RPBE gives Sr3ZrTi2O9 [Cmmm] a m_e* of 0.66 m_e. GGA-PBEsol gives the (100) surface of In2PBr [Pmn21] (8.3 Å film) an E_surf of 0.1 J m⁻². r²SCAN gives the (100) LuNi2Ge2 surface [I4/mmm] (d_slab = 4.0 Å) an E_vac − E_F of 4.6 eV. GGA-PBE gives Bi7AsSe4 [P3m1] (remark: doubtful) a DOS within ~0.4 eV of E_F of 0.446 states/eV per atom.